Computed values

silicon-I, Re interstitial defect (Re(i)), charge 0, spin 1/2, about D2 symmetry, nucleus: Re with 10 Si at 2.45 to 2.73 Å, part of the defect and with the most spin by HSE06 (remark: transition-metal guests' couplings missed their lab check; sensitive to the k-mesh; the orbital term is left out, and may be large) -> principal ¹⁸⁷Re hyperfine coupling constant of smallest magnitude 60.0 MHz, intermediate-magnitude principal value of the ¹⁸⁷Re hyperfine tensor -69.5 MHz, largest-magnitude principal value of A(¹⁸⁷Re) -201 MHz, core-polarization part of the isotropic ¹⁸⁷Re hyperfine coupling -501 MHz